[HSE06] SrCu2O2 [I41/amd], +0.75% uniaxial strain along [110]: volume = 14.9 Å³ per atom